formula & symmetry & method & ionization energy [eV] \\
\hline
Cl$_{6}$Cs$_{2}$GdNa (110) surface & Fm$\bar{3}$m, cubic & r2SCAN & 7.2 \\